DFT results

Au7Cu (space group Fm-3m), point defect N_i⁰, 32-atom cell, Au-rich; optB88-vdW (remark: doubtful: it includes the strain energy of another functional's geometry); formation energy: 3.18 eV
Sn3CGe2 (space group P3m1), neutral Ge-on-C antisite, 24-atom cell, from the pure elements; DFT (r2SCAN); formation energy: -2.66 eV
Sn3Si4 (space group Cm), point defect O_i⁰, 42-atom cell, Si-rich; SevenNet-l3i5 (machine-learned potential); formation energy: -3.06 eV
L10 PtCo (space group P4/mmm), point defect V_Co⁰, 32-atom cell, Co-rich; MACE-MPA-0 (machine-learned potential); formation energy: 1.19 eV
tetragonal ZrOS (space group P4/nmm), neutral H interstitial, 48-atom cell, from the pure elements; DFT (r2SCAN); formation energy: 2.25 eV
ordered Ba0.5Sr0.5Rh2Ge2 (space group C2/m), point defect V_Ge⁰ (site 2 of 2), 30-atom cell, from the pure elements; DFT (PBEsol); formation energy: 2.89 eV
Al6CuPt2 (space group P-3m1), point defect Pt_Al⁰ (next to 6 Al, 3 Cu and 1 Pt), 36-atom cell, from the pure elements; DFT (r2SCAN) (remark: doubtful); formation energy: 0.02 eV
NbTiCN (space group I-4m2), point defect V_N⁰ (next to 2 Nb and 4 Ti), 32-atom cell, from the pure elements; PET-MAD-S 1.6 (machine-learned potential); formation energy: 2.41 eV
WSeTe (space group P-3m1), point defect V_Se⁰, 24-atom cell, from the pure elements; DFT (LDA) (remark: doubtful: it includes the strain energy of another functional's geometry); formation energy: 3.72 eV
ordered MoS0.75Se0.75Te0.5 (space group Pm), point defect V_Te⁰ (site 1 of 2), 24-atom cell, from the pure elements; DFT (LDA) (remark: doubtful: it includes the strain energy of another functional's geometry); formation energy: 2.29 eV
TiH (space group Fm-3m), neutral H interstitial, 54-atom cell, H-rich; DFT (r2SCAN); formation energy: -0.39 eV
CdSbSe3, point defect V_Se⁰ in a sheet, 30-atom cell, from the pure elements; DFT (LDA) (remark: doubtful); formation energy: -0.18 eV
ordered MoS0.25Se0.75Te (space group Pm), point defect V_Se⁰ (site 1 of 3), 24-atom cell, from the pure elements; DFT (LDA); formation energy: 3.45 eV
YMg (space group P-6m2), point defect Mg_Y⁰ (next to 12 Y), 24-atom cell, Mg-rich; PET-OMat-S (machine-learned potential); formation energy: 0.05 eV
TaSiC2 (space group P63mc), point defect V_C⁰ (4-fold site), 32-atom cell, from the pure elements; PET-OMAD-S (machine-learned potential); formation energy: 0.84 eV
AlY2Si2 (space group C2/m), point defect V_Y⁰, under +1.5% of biaxial strain in the (001) plane, 35-atom cell, from the pure elements; MACE-MPA-0 (machine-learned potential); formation energy: 3.15 eV